Computed values

compound; space group; theory; result
monoclinic V2Mg2CuO8; P21/c, No. 14; r2SCAN; "mean Bader charge (Cu) 1.27 e; mean Bader charge (Mg) 1.77 e; mean Bader charge (V) 2.27 e; mean Bader charge (O) -1.17 e"
Ti6NbPd5; Immm; r2SCAN; "mean Bader charge (Ti) 1.31 e; mean Bader charge (Nb) -0.54 e; mean Bader charge (Pd) -1.46 e"
trigonal PdTeSe; P3m1, No. 156; r2SCAN+rVV10; "mean Bader charge (Pd) 0.02 e; mean Bader charge (Te) 0.30 e; mean Bader charge (Se) -0.32 e"
NaLi2CoF6; P1; r2SCAN+U; "mean Bader charge (Na) 0.90 e; mean Bader charge (Li) 0.92 e; mean Bader charge (Co) 1.99 e; mean Bader charge (F) -0.79 e"
ZrSb2; I4/mcm; r2SCAN; "mean Bader charge (Zr) 1.31 e; mean Bader charge (Sb) -0.66 e"
Zr4BiAsP2; P-6m2; r2SCAN; "mean Bader charge (Zr) 1.62 e; mean Bader charge (Bi) -1.15 e; mean Bader charge (As) -1.49 e; mean Bader charge (P) -1.91 e"
C12H11ClN2O8; C2/c; r2SCAN+rVV10; "mean Bader charge (C) 0.48 e; mean Bader charge (H) 0.27 e; mean Bader charge (O) -1.16 e; mean Bader charge (N) -1.37 e; mean Bader charge (Cl) 3.31 e"
tetragonal InRuY2C; P4/mmm, No. 123; r2SCAN; "mean Bader charge (Y) 1.66 e; mean Bader charge (Ru) -0.58 e; mean Bader charge (In) -1.16 e; mean Bader charge (C) -1.58 e"
trigonal Ga3AgSc2; P3m1, No. 156; r2SCAN; "mean Bader charge (Sc) 1.51 e; mean Bader charge (Ag) -1.08 e; mean Bader charge (Ga) -0.65 e"
PtAu7Zn4; P-1; r2SCAN; "mean Bader charge (Pt) -0.48 e; mean Bader charge (Au) -0.30 e; mean Bader charge (Zn) 0.65 e"
K8HBr3Cl4; R-3m; r2SCAN+rVV10; "mean Bader charge (K) 0.84 e; mean Bader charge (H) -0.80 e; mean Bader charge (Br) -0.83 e; mean Bader charge (Cl) -0.85 e"
tetragonal NiCeB4; I4/mmm, No. 139; r2SCAN; "mean Bader charge (Ce) 1.68 e; mean Bader charge (Ni) -0.06 e; mean Bader charge (B) -0.40 e"
monoclinic PaAg2Na2Te4; C2/m, No. 12; r2SCAN+rVV10; "mean Bader charge (Na) 0.86 e; mean Bader charge (Ag) 0.06 e; mean Bader charge (Pa) 1.89 e; mean Bader charge (Te) -0.93 e"
tetragonal SnGa2CdAs4; I-42m, No. 121; r2SCAN+rVV10; "mean Bader charge (Cd) 0.53 e; mean Bader charge (Ga) 0.77 e; mean Bader charge (Sn) 0.83 e; mean Bader charge (As) -0.72 e"
trigonal ScRbGeCl6; P312, No. 149; r2SCAN+rVV10; "mean Bader charge (Rb) 0.89 e; mean Bader charge (Sc) 2.01 e; mean Bader charge (Ge) 1.21 e; mean Bader charge (Cl) -0.69 e"
tetragonal Pt6FeTi; P4/mmm, No. 123; r2SCAN; "mean Bader charge (Ti) 1.70 e; mean Bader charge (Fe) 1.04 e; mean Bader charge (Pt) -0.46 e"
monoclinic Fe2Ba2NaN3; C2/c, No. 15; r2SCAN; "mean Bader charge (Na) 0.77 e; mean Bader charge (Ba) 1.32 e; mean Bader charge (Fe) 0.69 e; mean Bader charge (N) -1.59 e"
tetragonal GaScSr; P4/nmm, No. 129; r2SCAN; "mean Bader charge (Sr) 1.25 e; mean Bader charge (Sc) 1.38 e; mean Bader charge (Ga) -2.63 e"
ZrCuSi2; P4/nmm; r2SCAN; "mean Bader charge (Zr) 1.49 e; mean Bader charge (Cu) -0.28 e; mean Bader charge (Si) -0.61 e"
tetragonal Ir2AgF11; I4/mcm, No. 140; r2SCAN; "mean Bader charge (Ag) 0.97 e; mean Bader charge (Ir) 2.50 e; mean Bader charge (F) -0.54 e"
tetragonal YbSr4F10; I4/mmm, No. 139; r2SCAN; "mean Bader charge (Sr) 1.72 e; mean Bader charge (Yb) 1.74 e; mean Bader charge (F) -0.86 e"
Pd4AgAl; P4/mmm; r2SCAN; "mean Bader charge (Pd) -0.54 e; mean Bader charge (Ag) 0.13 e; mean Bader charge (Al) 2.05 e"
C5H5NO4S; P212121; r2SCAN+rVV10; "mean Bader charge (C) 0.33 e; mean Bader charge (H) 0.33 e; mean Bader charge (O) -1.35 e; mean Bader charge (N) -1.37 e; mean Bader charge (S) 3.46 e"
RuC4O4; Ibam; r2SCAN+rVV10; "mean Bader charge (Ru) 0.69 e; mean Bader charge (C) 1.00 e; mean Bader charge (O) -1.17 e"